crystal	system	method	pre-kick mean S-Mo bond length to the surface [Å]	net atomic charge from Bader analysis of the S atom about to be kicked [e]	average Bader charge on the bonded Mo neighbours prior to recoil [e]
initially bare Mo(110), then modified (added S: 4.8 per nm²)	recoil ejection of S from the surface, kick along the outward normal to the S atom, which has 3 S-Mo bonds to the surface and is outermost, 0.84 nm² cell at 0 K	r²SCAN	2.42	-0.70	0.35